Simulation summary

titanium-doped HfO2, antipolar orthorhombic phase (Pbca), dopant concentration 6.25% of cation sites (clamped to the polar phase's (111) plane at +3% biaxial strain, in its own lowest orientation, one quasi-random Hf30Ti2O64 cell) was studied in r2SCAN+rVV10, where its volume per cation site equals 33.82 Å³ and its (σ_xx + σ_yy)/2 with z along the plane normal, tensile positive equals 11.9 GPa.
SiBrCl adsorbed on Si-terminated TiSi(210) (axes b < c < a) was studied in rev-vdW-DF2 (remark: this method missed its lab check), where its formation energy ΔE_f with respect to gaseous HCl, SiH4, HBr and H2 equals -2.80 eV.
Within rev-vdW-DF2 on r2SCAN+rVV10 geometries, the reaction Si-O + NH3 → Si-NH2 + H-O of one molecule with one Si-O bond in porous low-k organosilicate glass (SiCOH) with two methyl groups per three Si atoms (simulated as Si27C18O45H54) (at one 1.63 Å bond picked as typical, with the attacked Si bonded to 4 O, and the leaving O to 2 Si at an angle of 137° to the bond) (remark: barely checked against measurements; the glass is a bond-switching model; probably about 0.2 eV too low, to judge by coupled cluster on molecules) is found to have a saddle-point energy (isolated molecule + pristine glass taken as zero) of 1.43 eV and a transition-state energy above the molecule's lowest state beside the bond of 1.09 eV.
Within r2SCAN+rVV10, the reaction Si-O + NH3 → Si-NH2 + H-O of one molecule with one Si-O bond in amorphous-phase SiO2 (at one 1.63 Å bond picked as typical, with the attacked Si bonded to 4 O, and the leaving O to 2 Si at an angle of 126° to the bond, in the product) (remark: a learned potential made the glass) is found to have an atoms-in-molecules (AIM) charge on the Si undergoing attack of 3.23 e, an AIM charge on the departing oxygen atom of -1.50 e, a Bader charge of the molecule-derived N of -1.64 e and an AIM charge on the hydrogen atom being transferred of 0.65 e.